DFT results

| crystal | system | theory | remark | result |
|---|---|---|---|---|
| SiH2Cl2 adsorbed on AlN(10-10), with one OH on each top Al and one H on each top N | coverage 1.08 per nm², intact | ωB97M-V//r²SCAN+rVV10 | not checked against measurements; the surface is metastable, as it has a lower form | binding energy to the surface (negative if bound) -0.58 eV |
| SiH4 adsorbed on Si-terminated NbSi2(10-12) precovered with 16.9 Nb per nm² | 1.53 nm² cell | rev-vdW-DF2 | this method missed its lab check on clean surfaces; the surface itself rearranges; the layer rearranges into a lower form than its reference; an adsorbed state may be short-lived; it may split as it lands; the layer is metastable | ΔE_ads (negative for stable adsorption) -2.32 eV |
| BH3 adsorbed on Ru(0001) precovered with hexafluoroacetylacetonate at 1.3 per nm² | 1.59 nm² cell, hfac: hexafluoroacetylacetonate | rev-vdW-DF2 | this method missed its lab check on clean surfaces | ΔE_ads (negative for stable adsorption) -3.06 eV |
| MoO2Cl adsorbed on a silicon-terminated Mo3Si(110) slab precovered with 8.9 oxygen atoms per nm² | cell cross-section 1.35 nm^2 | rev-vdW-DF2 | this method missed its lab check on clean surfaces; the surface itself rearranges; the layer rearranges into a higher form than its reference, and a lower one may exist; the layer has a lower arrangement that the search missed | ΔE_ads (negative for stable adsorption) -4.23 eV; shift in adsorption energy vs. the clean surface (positive if weaker) 0.08 eV |
| Si2Cl6 adsorbed on Si-terminated CoSi2(111) precovered with 0.7 iPr-dad per nm² | 1.49 nm² cell, iPr-dad: 1,4-diisopropyl-1,4-diazabutadiene | r²SCAN+rVV10//rev-vdW-DF2 | the same calculation in rev-vdW-DF2 missed its lab check on clean surfaces | ΔE_ads (negative for stable adsorption) -0.70 eV |
| WCl5 adsorbed on Si-terminated tetragonal WSi2(112) precovered with 3.2 N(CH3)2 per nm² | 1.24 nm² cell | r²SCAN+rVV10//rev-vdW-DF2 | the same calculation in rev-vdW-DF2 missed its lab check on clean surfaces | ΔE_ads (negative for stable adsorption) -1.95 eV; shift in adsorption energy vs. the clean surface (positive if weaker) 1.25 eV |
| atomic N on the bare surface of amorphous HfO2 | coverage of 0.84 × 10¹⁴ cm⁻² | HSE06-D3//r²SCAN+rVV10 | not checked against measurements; one small patch, and a learned potential made the glass; a bond of the surface opens | binding energy to the surface (negative if bound) -2.04 eV; adsorption energy E_ads, with ½ E(N2) as the adsorbate reference 2.86 eV |
| adsorbed HCHO on Ir(111) with preadsorbed CO at 7.8 per nm² | cell cross-section 1.03 nm^2 | r²SCAN+rVV10//rev-vdW-DF2 | the same calculation in rev-vdW-DF2 missed its lab check on clean surfaces; the layer rearranges into a higher form than its reference, and a lower one may exist | ΔE_ads (negative for stable adsorption) -0.96 eV |
| adsorbed N2H4 on Mo(110) with preadsorbed N(CH3)2 at 2.7 per nm² | cell cross-section 1.12 nm^2 | RPBE//rev-vdW-DF2 | the same calculation in rev-vdW-DF2 missed its lab check on clean surfaces | ΔE_ads (negative for stable adsorption) -0.46 eV; shift in adsorption energy vs. the clean surface (positive if weaker) 0.45 eV |
| CF4 on a suspended single layer of WS2 | adsorbed without dissociation, 0.72/nm² | r²SCAN+rVV10 | not checked against measurements | binding energy to the surface (negative if bound) -0.19 eV |
| hydroxylated wurtzite ZnO(0001) (5.6 bridging OH per nm²) with adsorbed SF6 | adsorbed without dissociation, 0.92/nm² | r²SCAN+rVV10 | not checked against measurements; the slab has an unscreened polarization field | binding energy to the surface (negative if bound) -0.35 eV |
| Al(hfac)Cl2 adsorbed on Al/Cu-terminated θ-CuAl2(101) | hfac: hexafluoroacetylacetonate | rev-vdW-DF2 | this method missed its lab check; the surface itself rearranges | ΔE_ads (negative for stable adsorption) -1.66 eV; formation energy w.r.t. solid Al and HCl, H2O, CH4, HF and H2 gases 4.14 eV |
| ZnEt2 adsorbed on bare IrO2(110) | coverage 0.83 per nm², intact | vdW-DF2 | the same calculation in r2SCAN+rVV10 missed its lab check; the thin slab distorts; at best metastable, as a reacted form is lower in r2SCAN+rVV10 | binding energy to the surface (negative if bound) -1.50 eV |
| Hf(NMe2)4 adsorbed on 4H-SiC(000-1), with one H on each top C atom | adsorbed without dissociation, 1.02/nm² | HSE06-D3//r²SCAN+rVV10 | not checked against measurements | binding energy to the surface (negative if bound) -0.95 eV |
| Al/Ni-terminated NiAl(110) precovered with 3.0 (EtCp) per nm², with Al(CH3)2Cl adsorbed | cell cross-section 1.64 nm^2 | optB88-vdW//rev-vdW-DF2 | the same calculation in rev-vdW-DF2 missed its lab check on clean surfaces; it may split as it lands | ΔE_ads (negative for stable adsorption) -1.05 eV |
| tmeda adsorbed on Si-terminated NiSi2(111) precovered with 5.2 Cl per nm² | 1.15 nm² cell, tmeda: tetramethylethylenediamine | rev-vdW-DF2 | this method missed its lab check on clean surfaces | ΔE_ads (negative for stable adsorption) -1.42 eV; shift in adsorption energy vs. the clean surface (positive if weaker) 0.10 eV |
| O2 on the (111) face of rhodium precovered by N,N′-dimethylacetamidinate at 2.5 per nm² | 1.57 nm² cell, Me-amd: N,N'-dimethylacetamidinate | r²SCAN+rVV10//rev-vdW-DF2 | the same calculation in rev-vdW-DF2 missed its lab check on clean surfaces; the slab's lower magnetic state isn't used | ΔE_ads (negative for stable adsorption) -2.03 eV |
| Al(CH3)I2 adsorbed on Al/Cu-terminated η2-CuAl(001) (axes b < c < a) | - | optB88-vdW//rev-vdW-DF2 | the same calculation in rev-vdW-DF2 missed its lab check | ΔE_ads (negative for stable adsorption) -2.37 eV; ΔEf [Al(s), CH4(g), HI(g), H2(g) reference] -3.88 eV |
| RuH2(PF3)4 adsorbed on the Al/Ru-terminated RuAl(110) surface | - | optB88-vdW//rev-vdW-DF2 | the same calculation in rev-vdW-DF2 missed its lab check; a pose with a barely broken bond is lower; some starts fell apart, so it may be short-lived | ΔE_ads (negative for stable adsorption) -1.32 eV; ΔEf [Ru(s), HF(g), PH3(g), H2(g) reference] -9.58 eV |
| Zr(NEtMe)4 adsorbed on β-Si3N4(0001) with 6.0 OH and 6.0 NH per nm² | coverage 0.67 per nm², intact | r²SCAN+rVV10 | not checked against measurements; the surface is metastable, as it has a lower form; at best metastable, as a reacted form is lower in r2SCAN+rVV10 | binding energy to the surface (negative if bound) -0.95 eV |
| Ta(NMe2)5 adsorbed on fluorinated anatase TiO2(101), with 5.2 terminal F and 5.2 bridging F per nm² | adsorbed without dissociation, 0.86/nm² | RPBE-D3//r²SCAN+rVV10 | not checked against measurements; the gap nearly closes, so it's sensitive to the cell and method | binding energy to the surface (negative if bound) -1.53 eV |
| NH2 on the (001) face of fluorinated monoclinic ZrO2 with 7.5 bridging F/nm² | adsorbed without dissociation, 0.93/nm² | rev-vdW-DF2//r²SCAN+rVV10 | not checked against measurements | binding energy to the surface (negative if bound) -1.16 eV |
| RuCp2 adsorbed on Cu(100), with half a layer of Cl in fourfold hollows (c(2×2)) | adsorbed without dissociation, 0.99/nm² | rev-vdW-DF2 | not checked against measurements | binding energy to the surface (negative if bound) -0.53 eV |
| Ni(Me-amd)2 adsorbed on Ni/Si-terminated NiSi(111) precovered with 2.6 H per nm² | 1.54 nm² cell, Me-amd: N,N'-dimethylacetamidinate | rev-vdW-DF2 | this method missed its lab check on clean surfaces | ΔE_ads (negative for stable adsorption) -4.50 eV; shift in adsorption energy vs. the clean surface (positive if weaker) 0.37 eV |